Simulation summary

amorphous In-Ga-Zn-O (In:Ga:Zn = 2:1:2), O atom (bonded to 3 In and 1 Zn at 1.96 to 2.25 Å), defect-free, melt-quenched sample 4 | r2SCAN (remark: such values missed their lab check; a learned potential made the glass) | quadrupole coupling C_Q of ¹⁷O: -1.74 MHz | field-gradient asymmetry η: 0.70
ZnGaInO$_{4}$ [P2/m, no. 10], defect pair of a Li-on-Zn substitution and an O vacancy, ordered-cation model, O site with local environment In×3, Zn×1, mean 2.12 Å, N↑ − N↓ equivalent to 1 μB at q = 0 and 0 μB at q = -1 | r2SCAN (remark: one charge is never the lowest (negative U); one charge would lose its carrier to a band; this method missed its lab check) | transition level above valence band (0/-1): 1.88 eV | transition level below conduction band (0/-1): -0.09 eV
diamond cubic Si [Fd$\bar{3}$m, no. 227], Ir substitutional, charge +1, atom: Si with 1 Ir at 2.33 Å and 3 Si at 2.38 Å, 2.3 Å from the defect | HSE06 ΔSCF on r2SCAN geometries (remark: such values missed their lab check; one k-point can split like atoms by about 0.3 eV; the frozen core may make Si's shifts 10 to 20% too large) | core-level Si 2p binding-energy shift (relative to the perfect crystal): 0.48 eV
SiF$_{4}$ on alpha-cristobalite SiO$_{2}$(101) bearing 4.9 surface Si-CH$_{3}$ groups per nm², adsorbed as the whole molecule, 0.61 per square nanometre | RPBE-D3//r2SCAN+rVV10 (remark: not checked against measurements) | adsorption energy (negative if bound): -0.22 eV
C2 adsorbed on the Si-terminated NiSi$_{2}$(111) surface | rev-vdW-DF2 (remark: this method missed its lab check) | formation energy (against CH4(g) and H2(g)): 4.53 eV
amorphous In-Ga-Zn-O (In:Ga:Zn = 4:1:1), O atom (bonded to 3 In and 1 Zn; 2.93 Å from the defect) at interstitial H (charge -1; as H on metal; nearest metals In at 1.8 Å, In at 1.9 Å, Zn at 3.1 Å, In at 3.3 Å and Ga at 3.3 Å) | HSE06 on r2SCAN geometries (remark: such values missed their lab check; a learned potential made the glass; usually not the lowest form at this charge) | quadrupole coupling C_Q of ¹⁷O: 3.41 MHz
amorphous Si$_{3}$N$_{4}$ with areal densities of 4.3 × 10¹⁴ NH$_{2}$/cm² and 4.3 × 10¹⁴ NH/cm², O atom (bonded to Ru) of intact adsorbed RuO4, adsorbate coverage of 0.86 per nm² | r2SCAN on r2SCAN+rVV10 geometries (remark: one small patch, and a learned potential made the glass; the surface is metastable, as it has a lower form; a bond of the surface opens; less sure, as electrons probably drifted into a level that the hole pulls down) | Bader charge of O (with the core hole, counting its charge): -0.46 e | local spin moment of O (with the core hole): -0.02 μB | adsorbate's gain of Bader electrons with the core hole (which overstates the charge transfer): 0.60
hydrogen-terminated Si(001)-2×1 surface, reaction Si2H6(g) + H* → SiH3* + SiH4(g) (exchange with a surface group; the molecule's Si atom gives one of its own H atoms to the leaving group, and takes the surface's) at a surface Ge atom next to Si, 2.36 nm² supercell | ωB97M-V//r2SCAN+rVV10 (remark: not checked against measurements; a higher saddle may lie on the way) | activation barrier (from the adsorbed state): 1.98 eV | transition-state energy (relative to the separated reactants): 1.48 eV | reverse barrier (from an intermediate): 2.24 eV | overall barrier (largest rise from any state to a later one, desorption included): 1.98 eV
NiSi [Pnma, no. 62], O interstitial defect | PBEsol (remark: not checked against measurements) | formation energy relative to that of O's most stable site (extreme Ni-rich limit, where a native defect costs no energy): 0.32 eV | formation energy relative to that of O's most stable site (extreme Si-rich limit, where a native defect costs no energy): 2.19 eV | formation energy relative to that of O's most stable site (chemical potentials midway between their two extremes): 1.16 eV
3L WS$_{2}$/MoS$_{2}$/WS$_{2}$ (AbA BcB AbA, bottom → top), stacking notation starts at the bottom, capitals mark anions, common in-plane lattice imposed on the layers | rev-vdW-DF2 (remark: not checked against measurements) | lattice constant: 3.168 Å | interlayer binding energy (per interface): 22.64 meV/Å² | electrostatic potential step (vacuum above minus below): 0.0 mV | out-of-plane 2D polarization (positive upward): 0.000 pC/m
HfCl$_{4}$ adsorbed on 4H-SiC(0001) with monolayer OH termination of the top Si atoms, adsorbed as the whole molecule, 1.02 per square nanometre | HSE06-D3//r2SCAN+rVV10 (remark: not checked against measurements; an idealized termination) | adsorption energy (negative if bound): -0.54 eV
single Si atom adsorbed on the bare Ta-terminated θ-TaN(0001) surface | transition-state theory on r2SCAN+rVV10 with rev-vdW-DF2's prefactor (remark: this method missed its lab check on barriers; the slab's magnetism may be an artefact) | rate per path of hopping in the easiest direction (25 °C): 2.3e+07 s⁻¹ | rate per path of hopping in the easiest direction (100 °C): 2.7e+08 s⁻¹ | rate per path of hopping in the easiest direction (250 °C): 4.5e+09 s⁻¹ | rate per path of hopping in the easiest direction (400 °C): 2.2e+10 s⁻¹